With optB88-vdW//r2SCAN+rVV10, we obtain for tetrakis(dimethylamido)hafnium adsorbed on a full inhibitor layer of diethyl sulfide (bound by Et2S → C2H5S* + C2H5*; 2.7 per nm²), less one molecule per cell, on clean W(110) (1.48 nm² supercell) (remark: not checked against measurements) an E_ads of the molecule (negative = bound) of -1.11 eV.

With RPBE//r2SCAN+rVV10, we obtain for the etch step (*Si)2Si(OH)2 + OH(g) → (*Si)Si(OH)3 + *Si• (OH• breaking the Si-Si back bond; once the site has reacted with 1 H2O) on Si(100)-(2×1), with one H on each dimer atom (1.18 nm² cell) (remark: not checked against measurements) a reaction energy ΔE_r from the isolated reactants to the product of -1.96 eV and a reaction energy from the separated reactants to the product, at the best site found of -2.51 eV.

With PBEsol on r2SCAN geometries, we obtain for the γ-line for a rigid shift of 1/2[110] on the (001) plane of scandium nitride (ScN) [Fm-3m, #225] (interlayer distance across the slip plane: 2.25 Å) (remark: not checked against measurements) an unstable stacking fault energy γ_usf with relaxation only normal to the slip plane of 2492 mJ/m².

With HSE06-D3(BJ)//r2SCAN+rVV10, we obtain for trichloro(cyclopentadienyl)hafnium adsorbed on a full inhibitor layer of (dimethylamino)trimethylsilane (bound by SiMe3(NMe2) + H* → SiC3H9* + C2H7N; 2.5 per nm²), less one molecule per cell, on a-HfO2 (6.7 OH/nm²) (1.19 nm² supercell) (remark: not checked against measurements; includes a rearrangement of the surface; one patch of a glass that a learned potential made) an E_ads of the molecule (negative = bound) of -1.51 eV.

With r2SCAN+rVV10, we obtain for the reaction O-H* + Ru(tmm)(CO)3 → O-Ru(CO)3(tmm·H)* (Ru(tmm)(CO)3 = tricarbonyl(trimethylenemethane)ruthenium) on SiO2 (amorphous, dried, strained exposed Si, 1.4 free OH/nm²) (1.45 nm² supercell) (remark: one patch of a glass that a learned potential made; the slab has a lower form) a H–C bond length of the newly formed bond in the product of 1.09 Å and a Ru–O bond length of the newly formed bond in the product of 2.08 Å.

Calculations on Al(CH3)F* dissociation into AlF* and CH3* on the Al/Ni-terminated NiAl(110) surface with harmonic transition-state theory on RPBE//rev-vdW-DF2 yield a base-10 logarithm of the forward reaction rate constant in s⁻¹ at 200 °C of 1.6, a base-10 logarithm of the forward reaction rate constant in s⁻¹ at 300 °C of 3.4, a base-10 logarithm of the forward reaction rate constant in s⁻¹ at 400 °C of 4.7 and a log10 of the site-normalized backward rate constant in s⁻¹ at unit coverages, 300 °C of 11.5.

Calculations on lead-doped ZrO2, monoclinic P21/c polymorph, 9.38% cation-site substitution, 4.69% of O sites vacant as compensation (cell and ions relaxed to zero stress, single Zr29Pb3O61 SQS cell) with r2SCAN+rVV10 (remark: not checked against measurements) yield a Hill average of the bulk modulus, K_H of 131 GPa and a shear modulus (Voigt–Reuss–Hill average) of 79 GPa.

Calculations on Si–N bond cleavage in Si(NH2)2(OH)-NHSiH3 (silicon nitride cluster model) via acid hydrolysis with aqueous H3O⁺ (extra explicit waters: 3, etchant: 1 M, mechanism: associative) with ωB97M-V/C-PCM//B3LYP-D4 (remark: this method missed its lab check; the change with temperature is unreliable; probably overstates the barrier, as another protonated group would leave first; ωB97M-V's Si-N barriers are far below those from measured etch rates) yield a base-10 logarithm of the per-bond Eyring rate in s⁻¹ at 80 °C and an etchant concentration of 1 mol L⁻¹ of 4.3 and a base-10 logarithm of the per-bond Eyring rate in s⁻¹ at 160 °C and an etchant concentration of 1 mol L⁻¹ of 5.6.

With HSE06 on r2SCAN geometries, we obtain for vacancy-mediated Ag diffusion in Ti2CN [I41/amd, #141] (ordered alloy, substitutional on the Ti site, paired with a Ti vacancy) (remark: not checked against measurements; a hybrid on so coarse a k-mesh is unreliable in a metal; activation energies built on it missed their lab check) a migration energy in the (001) plane of 4.72 eV.

With optB88-vdW//rev-vdW-DF2, we obtain for divanadium phosphide (V2P) [Pnma, #62] (remark: not checked against measurements) a free energy of formation from the elements (solid V + black phosphorus) at 200 °C, harmonic approximation of -0.722 eV/atom, a free energy of formation from the elements (solid V + black phosphorus) at 300 °C, harmonic approximation of -0.715 eV/atom and a free energy of formation from the elements (solid V + black phosphorus) at 400 °C, harmonic approximation of -0.708 eV/atom.

Calculations on MoO2Cl2 adsorbed on a full inhibitor layer of 3-hexyne (bound by hexyne + H* → C6H11*; 2.7 per nm²) on a-TiO2 (4.1 OH/nm²) (1.46 nm² supercell) with r2SCAN+rVV10 (remark: not checked against measurements; one patch of a glass that a learned potential made) yield an E_ads of the molecule (negative = bound) of -0.75 eV.

With PBEsol, we obtain for a (101) superlattice of rutile TiO2 and SiO2 (2 and 1 cation planes in turn, stress-free, space group P21/c) (remark: not checked against measurements) a lowest zone-center optical phonon frequency of the 36-atom cell without LO-TO splitting of 119 cm-1 and an ω_max(Γ) (optical modes, 36-atom cell, no LO-TO splitting) of 829 cm-1.

Calculations on the gas-phase dissociative ionization e⁻ + InMeBr → InBr + CH3⁺ + 2 e⁻ with PBE0-D3(BJ)//ωB97X-D3(BJ) (remark: not checked against measurements) yield a thermochemical reaction threshold ΔE(0 K) of 10.64 eV.

With r2SCAN+rVV10, we obtain for an unsupported 6-cation-layer ZrO2 (101) slab cleaved from the tetragonal P42/nmc phase (indexed on a 3.6 × 3.6 × 5.2 Å cell, bare, doped with 1 Ti for Zr per 45 Å² cell, dopants in the second cation layer) (remark: not checked against measurements) a dissolution energy of rutile TiO2 with displaced host cations forming monoclinic ZrO2 of 0.185 eV per Ti and a Δ(E_vac,near − E_vac,far) on doping (faces near to and far from the dopants) of 0.00 eV.

Calculations on an O atom (bonded to 2 Ga and 1 Zn; to 2 Ga and 2 Zn without the defect; 2.93 Å from the defect) at an O vacancy holding two H (charge 0; as two H on metals; the missing O was bonded to 2 Ga and 1 Zn; nearest metals Ga at 1.8 Å, Zn at 2.0 Å, Zn at 2.5 Å, Zn at 2.6 Å and Zn at 3.5 Å) in amorphous Ga-Zn oxide (Ga:Zn = 1:2) with r2SCAN (remark: such values missed their lab check; a learned potential made the glass; includes a lasting rearrangement of the glass) yield a ¹⁷O quadrupole coupling constant (C_Q) of 4.29 MHz and an electric-field-gradient (EFG) asymmetry η of 0.56.

Calculations on an O vacancy (charge +1; the missing O was bonded to 1 In and 2 Ga; nearest metals Ga at 1.5 Å, Ga at 2.1 Å, In at 2.2 Å, Ga at 3.4 Å and Ga at 3.4 Å) in In-Ga-O in the amorphous phase (In:Ga at. ratio 1:2) with HSE06 on r2SCAN geometries (remark: not checked against measurements; a learned potential made the glass; this form is never the stable one in HSE06) yield a square root of the second central moment of the full EPR spectrum due to In, Ga and H hyperfine interactions of 186.5 mT, a standard deviation of the full EPR spectrum due to In, Ga and H hyperfine splittings excluding the largest-contributing nucleus of 32.2 mT and a normalized participation ratio of the spin density (~180-atom cell) of 0.041.